Task: estimate the HSE result for GdO4V (I4_1/amd, no. 141) (-1.6% uniaxial strain along [001]).
Answer: largest local spin magnetic moment μ_spin 6.843 μ_B